ZrS₂ (zirconium(IV) sulfide) (R3̄m, no. 166) / rVV10 / min. optical phonon freq. at Γ (imag. as negative): 139.8 1/cm
La2NbAsO8 (I-4m2), -1% biaxial strain in the (100) plane / evGW@r2SCAN / theoretical Eg: 7.8 eV
Ca₂Cd₃Se₄Te (Cm, no. 8) / optB88-vdW / directional harmonic mean hole mass ⟨1/mh*⟩⁻¹: 0.560 m_0
Pb3O4 (Pbam), +3% uniaxial strain along [010] / r2SCAN / static relative permittivity: 24; vs experiment: unstrained Pb3O4 (P42/mbc): static permittivity 17.8 (at 400 MHz)